First-principles data

Compound  Theory  Forward activation barrier from the adsorbed reactant [eV]
the reaction CCHCCHCH(C)O* → CCHCCCH(C)O* + H* on Ru(10-15)  RPBE//rev-vdW-DF2  0.91